Within DD-r²SCAN, Cl incorporated on the O sublattice in m-ZrO2 (on the O site with 3 Zr neighbours at a mean 2.09 Å, net spin 0 μB at charge +3 and 1 μB at charge +2, in a metastable form at charge +2) (remark: it has rearranged away from the named sites; the same atoms are lower as another defect; one charge is never the lowest (negative U); such values missed their lab check) is found to have a ΔE_rel at q = +2, initial geometry q = +3 of 3.70 eV. Within LAK on r²SCAN geometries, CdTe (F-43m) with I on 1.56% of the Te sites (2.3×10²⁰ cm⁻³) (periodic array of neutral dopants, at the undoped r2SCAN+rVV10 lattice, no spin-orbit coupling) (remark: the same calculation in HSE06 missed its lab check) is found to have a calculated ΔEg (undoped host, same electron density, jellium background) of -0.002 eV, an absorption-edge blueshift for the pristine host with as many added electrons and a uniform compensating background of 0.818 eV, an optical effective mass for the same electron doping modelled by a uniform neutralising background instead of dopants of 0.276 m_0 and an unscreened ħω_p (undoped host, same electron count, jellium background) of 1.06 eV.